Calculated properties

a-GeSe2, reaction Se-Se + HBr → Se-Br + H-Se of one molecule with one Se-Se bond, at one 2.36 Å bond picked as typical, with the attacked Se bonded to 1 Ge and 1 Se, and the leaving Se to 1 Se and 1 Ge at an angle of 101° to the bond by r2SCAN on r2SCAN+rVV10 geometries (remark: not checked against measurements; a learned potential made the glass) => energy of the molecule beside the bond before it reacts (relative to the free gas and the empty glass) 0.07 eV
P atom adsorbed on the Cu(111) surface by rev-vdW-DF2 => shortest bond from adsorbate P to surface Cu 2.22 Å
AlOs (Pm-3m), copper diffusion via vacancies, substituting for Al, as a complex with a vacant Al site by RPBE on r2SCAN geometries (remark: not checked against measurements; in the lowest pair an atom of Os has filled the Al vacancy and left its own site empty) => solute-vacancy binding energy (positive if they attract) 0.22 eV
amorphous Ga-Zn-O with Ga:Zn = 1:5, Zn atom (neighbours O at 1.91, 1.95 and 1.99 Å; H at 1.78 Å; nearest metal Zn at 2.88 Å; 1.78 Å from the defect) at an O vacancy holding one H (charge +1; as H on metal; the missing O was bonded to 4 Zn; nearest metals Zn at 1.6 Å, Zn at 2.0 Å, Zn at 2.1 Å, Zn at 2.9 Å and Zn at 3.5 Å) by r2SCAN ΔSCF (remark: not checked against measurements; a learned potential made the glass; without the cell's charged background, about 0.2 eV higher per unit of positive charge) => core-level Zn 2p binding-energy shift (relative to its element's mean in the defect-free film) 0.22 eV
a shorted capacitor of tetragonal (P4mm) PbTiO3 (001) on SrO-ended SrRuO3(001) and under SrO-ended SrVO3(001), 17 cation planes thick, ending in TiO2, cubic perovskite SrRuO3 and cubic perovskite SrVO3 strained to fit the film, abrupt single-domain model, polarized away from the top interface, reached by spontaneous reversal from the opposite polarity, planes counted from the interface that the polarization points away from by r2SCAN+rVV10 (remark: not checked against measurements) => density of states at the Fermi level in cation plane 7 2.4e-07 per eV per cation, density of states at the Fermi level in cation plane 8 1.8e-06 per eV per cation, density of states at the Fermi level in cation plane 9 2e-06 per eV per cation, density of states at the Fermi level in cation plane 10 1.5e-05 per eV per cation, density of states at the Fermi level in cation plane 11 7.3e-05 per eV per cation, density of states at the Fermi level in cation plane 12 0.00014 per eV per cation
hydroxylated (010) surface of β-Ga2O3 with OH densities of 5.8 nm⁻² (terminal) and 5.8 nm⁻² (bridging), surface Ga atom (bonded to 5 O, and to O of the adsorbate; 1.8 Å below the adsorbate-free surface's top heavy atom) beside the adsorbed product of the step O-GaMe2* + H2O → O-GaMe(OH)* + CH4 (earlier: GaMe3 binds at O-H and loses Me as CH4), adsorbed at a surface density of 0.73 × 10¹⁴ per cm² by r2SCAN ΔSCF on r2SCAN+rVV10 geometries (remark: its lab check passed, but had no case like this; its calibration, in a metal, may not carry over; the product may have lower forms) => core-level Ga 2p3/2 binding energy (from the vacuum level of the adsorbate-free surface, calibrated to one measured line) 1122.29 eV
the reaction SiH3N(CH3)2* → SiH2N(CH3)2* + H* on Si-terminated tetragonal WSi2(112) precovered with 12.9 O per nm², 1.24 nm² cell by optB88-vdW//rev-vdW-DF2 (remark: the same calculation in rev-vdW-DF2 missed its lab check on clean surfaces' barriers; the surface itself rearranges; may include a further rebuilding of the surface; any barrier to entering the layer is left out) => energy of the transition state relative to the gas-phase reactant -0.28 eV
an Al vacancy near the interface of pseudomorphic Al0.5Ga0.5N on GaN(0001), 4.1 Å into the Al0.5Ga0.5N from interface 1, the Ga face, (0001), of GaN against Al0.5Ga0.5N, at a site bonded to 4 N by HISS (remark: one site in one model; a broken-symmetry spin state; the same calculation in HSE06 missed its lab check) => effective correlation energy U (charge 0) 0.24 eV
a Ga vacancy near the interface of HfO2 on GaN(0001), 0.9 Å into the GaN from interface 1, the Ga face, (0001), of GaN against HfO2, at a site bonded to 3 N + 1 O by HSE06 (remark: one site in one model; the defect moves or rebonds away from this site) => net spin moment (charge state +1) 2 μB, shortest distance across the vacancy, N-N (charge state +1) 1.32 Å, largest Hirshfeld spin of one atom, on N (charge state +1) 1.32 μB
association complex formed by MoO2Cl2 and Ga(CH3)3 in the gas phase before they exchange ligands to yield MoO2(CH3)Cl and Ga(CH3)2Cl, spin singlet by PW6B95-D3(BJ)//ωB97X-D3(BJ) (remark: not checked against measurements) => enthalpy at 298 K relative to the separated reactants -27.1 kJ/mol
amorphous In-Zn-O with In:Zn = 2:1, O atom (bonded to 3 In and 1 Zn; 3.87 Å from the defect) at an O vacancy (charge +2; the missing O was bonded to 4 In and 1 Zn; nearest metals Zn at 2.3 Å, In at 2.4 Å, In at 2.4 Å, In at 2.5 Å and In at 2.8 Å) by LAK on r2SCAN geometries (remark: such values missed their lab check; a learned potential made the glass; includes a lasting rearrangement of the glass) => quadrupole coupling C_Q of ¹⁷O -1.14 MHz
hydroxylated anatase TiO2(001) with 4.7×10¹⁴ cm⁻² terminal OH groups, reaction O-H* + TiCp(OMe)3 → O-Ti(C5H5)(OMe)2* + MeOH (first ligand exchange), slab model with a 1.28 nm² lateral cell by transition-state theory on ωB97M-V//r2SCAN+rVV10 (remark: r2SCAN+rVV10 missed its lab check on barriers; a higher saddle may lie on the way; a lower path may exist; the products lie above the transition state) => log10 of the rate constant of crossing the barrier in s⁻¹ (from the adsorbed state, 100 °C) 3.6, log10 of the rate constant of crossing the barrier in s⁻¹ (from the adsorbed state, 200 °C) 5.6, log10 of the rate constant of crossing the barrier in s⁻¹ (from the adsorbed state, 300 °C) 6.9, log10 of the rate constant of crossing the barrier in s⁻¹ (from the adsorbed state, 400 °C) 7.9
aq. reaction producing H2SO4 + SiH(GeH3)2(OGeH3) from S(O)2(OH)(OOH) + SiH(GeH3)3, 1 mol dm⁻³ in pure water, undissociated forms, no explicit solvent by LC-ωPBE-D3(BJ)/SMD//B3LYP-D4 (remark: checked against only a few measurements) => Gibbs energy of reaction at 25 °C -427.5 kJ/mol
α-cristobalite SiO2(101) with 4.9 single silanols per nm², after adding 2.5 HF per nm², one impact of a neutral 50 eV Ar atom, incident along the normal, on a line that passes 1.30 Å from O 1.1 Å below the top and 0.26 Å from Si 2.1 Å below the top, slab at 0 K by r2SCAN (remark: not checked against measurements; a longer run might end differently; one trajectory, not a mean) => lasting energy change (of the relaxed slab and whatever left it, at rest, over the untouched slab and the free projectile) 4.73 eV
a-GeSe, reaction Ge-Se + HCl → Ge-Cl + H-Se of one molecule with one Ge-Se bond, one representative reaction site, 2.43 Å bond, target Ge linked to 2 Se and 1 Ge, leaving-group Se linked to 2 Ge at 104° to that bond by rev-vdW-DF2 on r2SCAN+rVV10 geometries (remark: the same calculation in r2SCAN+rVV10 missed its lab check on reaction energies; a learned potential made the glass; the attacked bond doesn't fully break) => reaction energy (from the free gas and the empty glass, negative if favourable) 0.53 eV
elementary step H2O* → OH* + H* on C2H5-covered Ru(10-15) with 5.9 preadsorbed C2H5 per nm², slab area 1.35 × 10⁻¹⁴ cm² per cell by RPBE//rev-vdW-DF2 (remark: the layer has a lower arrangement that the search missed; the search may have missed a lower arrangement of the layer; the reactant is unbound in this method, so this means little) => activation barrier from the adsorbed reactant 1.04 eV
initially bare β-Si3N4(10-10), then modified (2 N replaced by 3 O: 3.0 per nm²), recoil ejection of Si from the surface, kick along the outward normal to the Si atom, which has 1 Si-N and 3 Si-O bonds to the surface and lies 1.04 Å below the highest atom, 1.32 nm² cell at 0 K, one trajectory after a recoil of 22.08 eV by r2SCAN molecular dynamics => force pulling the Si back (at 42.68 fs) 2.81 eV/Å, force pulling the Si back (at 54.22 fs) 1.72 eV/Å, force pulling the Si back (at 67.65 fs) 0.79 eV/Å, force pulling the Si back (at 82.33 fs) 0.29 eV/Å
amorphous HfO2 film on amorphous Al2O3, O atom (bonded to 1 Al at 1.74 Å and 2 Hf at 2.07 to 2.12 Å; 2.3 Å from the defect's centre; 0.5 Å into the amorphous Al2O3 from the interface) at an O vacancy (charge 0; 1.9 Å into the amorphous Al2O3 from the interface) in a stack by r2SCAN ΔSCF on HSE06 geometries (remark: atoms' shifts narrowly missed their lab check; one small model of the interface) => core-level O 1s binding-energy shift (relative to the mean line inside the amorphous Al2O3 without the defect) -0.22 eV
amorphous In-Ga-O with In:Ga = 2:1, In atom (bonded to 6 O; 3.49 Å from the defect) at an O vacancy holding one H (charge -1; as H on metal; the missing O was bonded to 4 In; nearest metals In at 2.1 Å, In at 2.2 Å, In at 2.3 Å, In at 2.4 Å and Ga at 2.7 Å) by r2SCAN (remark: such values missed their lab check, which had only other elements; a learned potential made the glass; it may ionize in a larger cell; metals trap two of the electrons, and in HSE06 such forms are almost never as stable as charge +1; the sign means little, as η is near 1) => quadrupole coupling C_Q of ¹¹⁵In -94 MHz, field-gradient asymmetry η 0.97
tungsten hemicarbide (W2C) (P-31m), beryllium hopping between interstitial positions by r2SCAN => Bader charge of Be (in the lowest state) 1.15 e, magnetic moment of Be (in the lowest state) 0 μB, relaxation volume (in the lowest state) 6.2 Å³, shortest Be-C distance (in the lowest state) 1.84 Å, shortest Be-W distance (in the lowest state) 2.24 Å
diamond cubic Si (Fd-3m), Au on Si's site next to Se on Si's site, charge 0, spin 1/2, about Cs symmetry, nucleus: Si with 4 Si at 2.32 to 2.36 Å, 3.84 Å from the atom with the most spin, mean of 2 alike by HSE06 (remark: sensitive to the k-mesh; the isotropic part lacks core polarization) => isotropic ²⁹Si hyperfine coupling a -19.8 MHz, axial ²⁹Si hyperfine coupling b (A∥ = a + 2b) -2.53 MHz
nickel trialuminide (NiAl3) (Pnma), cleavage on the (001) plane, cementite-type structure, axes c < a < b, cut between atomic planes 1.10 Å apart, with Al outermost on both sides by r2SCAN => density of broken bonds 41.6 per nm², longitudinal elastic stiffness along the plane's normal 201 GPa
amorphous InGaZnO4 with 6.9 OH per nm², band of the Zr-O stretch of O bonded to two Zn and Zr (mixed with the symmetric Zn-O stretch of O bonded to two Zn and Zr; one mode per cell) at the reacting site after the step O-ZrCl3* + H2O → O-ZrCl2(OH)* + HCl (earlier: ZrCl4 binds at O-H and loses Cl as HCl), 1.2 nm² cell by rev-vdW-DF2 (remark: such values missed their lab check in r2SCAN+rVV10; one small patch, and a learned potential made the glass; other bonds also changed, which the equation doesn't show; the product may have lower forms) => harmonic wavenumber 679 cm-1
Ge(100)-(2×1) with coadsorbed OH and H (one pair per dimer, all OH along one edge of the dimer row), band of the antisymmetric Hf-N stretch of N bonded to two C and Hf (mixed with the rock of CH3 bonded to N; symmetric N-C stretch of CH3 bonded to N; one mode per cell) at the reacting site after the step O-H* + Hf(NMe2)4 → O-Hf(NMe2)3* + HNMe2, computational cell 1.3 nm² in area by rev-vdW-DF2 (remark: not checked against measurements; the product may have lower forms) => infrared intensity (per cell, field normal to the surface) 1.4 km/mol
3C-SiC (F-43m), Ag on Si's site, 3C polytype, charge -2, spin 1/2, about C3v symmetry, nucleus: C with 3 Si at 1.80 to 1.81 Å and 1 Ag at 2.15 Å, 3.51 Å from the atom with the most spin, mean of 3 alike by HSE06 => principal ¹³C hyperfine value (smallest in size) -0.24 MHz, principal ¹³C hyperfine value (middle in size) -0.81 MHz, principal ¹³C hyperfine value (largest in size) 15.0 MHz, core-polarization part of the isotropic ¹³C hyperfine coupling -5.65 MHz
bare tungsten (110) substrate, band of the in-plane vibration of H bonded to three W (mixed with the up-and-down vibration of H bonded to three W; the higher in wavenumber of 2 such; one mode per cell) at the reacting site after the step aniline → NHPh* + H* (aniline dissociates at a bond to H), computational cell 1.1 nm² in area by rev-vdW-DF2 (remark: such values missed their lab check in r2SCAN+rVV10; the product may have lower forms) => harmonic wavenumber 861 cm-1
bare CoSi2(111), ending in a Si-Co-Si trilayer, ordered monolayer of the amine C10H6F17N (R-NH2 → RNH2*, R = 1H,1H,2H,2H-perfluorodecyl), 1-molecule cell, 2.73 molecules/nm² by optB88-vdW on rev-vdW-DF2 geometries (remark: this kind of calculation missed its lab check; such changes were mostly too negative; noisy by about 0.05 eV) => change in work function on coating -1.49 eV
bixbyite diindium trioxide (Ia-3), Ti_{In}-Mg_{In} complex, charge +1, spin 1/2, on the In site with 6 O at a mean 2.18 Å and the In site with 6 O at a mean 2.19 Å, about C1 symmetry, nucleus: Mg with 6 O at 2.07 to 2.48 Å, part of the defect, 2.48 Å from the atom with the most spin by DD-PBE0 on HSE06 geometries (remark: a lower, rearranged state exists; the isotropic part lacks core polarization) => isotropic ²⁵Mg hyperfine coupling a 0.56 MHz, axial ²⁵Mg hyperfine coupling b (A∥ = a + 2b) -0.16 MHz
otherwise bare TiC(100) slab with adsorbed InMe3, coverage 0.82 per nm², reacted: split into InC2H6 (on C) and CH3 (on C and Ti), 1 In-C bond opened by vdW-DF2 (remark: the same calculation in r2SCAN+rVV10 missed its lab check; other products may be lower) => reactive adsorption energy from the gas (negative if exothermic) -0.96 eV
outward diffusion of hydrogen at the Al-terminated γ-TiAl(110) surface, indices of the four-atom cell, the most weakly bound atom of an adsorbed layer of 10.2 H atoms/nm² (7 per cell), with the others left on the surface, from its most stable site up to 2.15 Å deep to that on the surface by BEEF-vdW on rescaled rev-vdW-DF2 geometries (remark: not checked against measurements) => overall barrier (without zero-point energy) 0.75 eV
the aqueous cleavage of the Si-O bond of Si(CH3)2(OH)-OSiH3 (a cluster model of a low-k organosilicate) by HO2⁻ (keeping its O-O bond), 3 further explicit waters, etchant at 1 mol/L, associative path by r2SCAN-D4/SMD//B3LYP-D4 (remark: this method missed its lab check) => Gibbs energy barrier at 25 °C (largest rise from the reactants or any minimum reached first) 60.6 kJ/mol, log10 of the Eyring rate per bond in s⁻¹ (25 °C, 1 mol/L of etchant) 2.2
intergranular diffusion of S along the Σ5 (310)[001] symmetrical tilt boundary in fcc Ir by r2SCAN (remark: this method missed its lab check) => activation energy including any defect formation (along [001]) 1.33 eV, activation energy including any defect formation (along [1-30]) 1.30 eV, activation energy in the easiest direction minus the bulk's -1.42 eV, activation energy in the easiest direction minus the bulk's, plus the segregation energy -3.47 eV